Within LDA, CH4N2Se (P-421m, #113) (+1% biaxial strain in the (001) plane) (remark: doubtful) is found to have a hole eff. mass (directional harmonic avg.) of 2.212 m0. ZnGa4As4S (R3m, #160) was studied in PBEsol, where its hole eff. mass (directional harmonic avg.) equals 0.105 m0.